First-principles data

Ti3La2O9 (space group P-1, No. 2)
functional: r²SCAN
elastic tensor component C11: 239 GPa
elastic tensor component C12: 117 GPa
elastic tensor component C13: 92.5 GPa
elastic tensor component C22: 157 GPa
elastic tensor component C23: 95.8 GPa
elastic tensor component C33: 215 GPa